Computed values

crystal; system; theory; remark; ²⁵Mg isotropic hyperfine coupling constant [MHz]; axial component b of the ²⁵Mg hyperfine tensor (A_∥ = A_iso + 2b) [MHz]
periclase (MgO); titanium–vacancy defect pair (Ti_Mg–V_O), charge -1, spin 3/2, about C4v symmetry, nucleus: Mg with 5 O at 2.11 to 2.15 Å, 2.81 Å from the atom with the most spin, mean of 4 alike; r2SCAN on HSE06 geometries; the isotropic part lacks core polarization; -7.89; -0.72